Simulation summary

Q: What does r²SCAN+rVV10 with HSE06 band edges give for a V_{S} center in Sr3TeS2 (Immm) (in the growth that favours it most) (remark: further charges may be stable)?
A: The ΔEf(q = +2) with the Fermi energy at the VBM is -2.89 eV, the ΔEf(q = +1) with the Fermi energy at the VBM is -1.87 eV and the ΔEf(q = 0) with the Fermi energy at the VBM is 0.35 eV.

Q: What does r²SCAN with HSE06 band edges give for a Bi_{Zn} center in BiZn2VO6 (P-1) (site 2i at 0.28 0.91 0.59) (remark: further charges may be stable)?
A: The emission FWHM at room temperature for electron capture in charge state +2 is 0.56 eV.

Task: estimate the r²SCAN result for a random alloy of V0.733Ta0.267B (Cmcm).
Answer: mean atomic volume 10 Å3/atom

Task: estimate the r²SCAN+rVV10 with HSE06 band edges result for a Mg_{Al} center in chalcopyrite CuAlTe2.
Answer: (-/0) thermodynamic transition level above the valence band edge 0.06 eV and (-/0) thermodynamic transition level below the conduction band edge 2.21 eV

Task: estimate the HSE result for the (001) face of LaBiOSe2 (P4/nmm) (outermost layer Se, subsurface Bi, from the bulk band edges).
Answer: E_vac − E_CBM 4.7 eV

Task: estimate the HSE result for an Al_{i} center in InAl3As4 (P-43m) (remark: further charges may be stable).
Answer: (2+/3+) thermodynamic transition level above the valence band edge 0.96 eV, (2+/3+) thermodynamic transition level below the conduction band edge 1.22 eV, (+/2+) thermodynamic transition level above the valence band edge 1.04 eV, (+/2+) thermodynamic transition level below the conduction band edge 1.14 eV, (0/+) thermodynamic transition level above the valence band edge 2.09 eV and (0/+) thermodynamic transition level below the conduction band edge 0.09 eV

Task: estimate the r²SCAN result for the (10-12) face of ErZnAl (P6_3/mmc) (outermost layer ZnAl, subsurface 2 Er).
Answer: work function φ 3.6 eV

Q: What does PBE0 give for a V_{Si}-As_{Si} pair in quartz (SiO2) (P3_221) (remark: As_Si–v_Si(+1) may not be converged)?
A: The (0/+) thermodynamic transition level above the valence band edge is 2.87 eV.

Q: What does r²SCAN+rVV10 give for FePS3 (C2/m)?
A: The E_exfol is 17.8 meV Å⁻², the exfoliation energy E_exf is 54 meV atom⁻¹, the monolayer IP is 5.55 eV and the monolayer EA is 4.93 eV.

Q: What does r²SCAN+rVV10 with HSE06 band edges give for a Ge_{Se} center in Sc2GeSe4 (Fd-3m) (in the growth that favours it most)?
A: The ΔHf (EF = E_VBM + Eg/2) is 2.54 eV.

Task: estimate the r²SCAN+rVV10 result for a neutral V_{As} center in AsTe (Fm-3m) (As-rich).
Answer: energy of formation -0.3 eV

Task: estimate the r²SCAN result for the (0001) face of Ni2Ge (P6_3/mmc) (outermost layer a half-occupied layer of Ni, subsurface NiGe).
Answer: mean in-plane tensile surface stress 2.3 N/m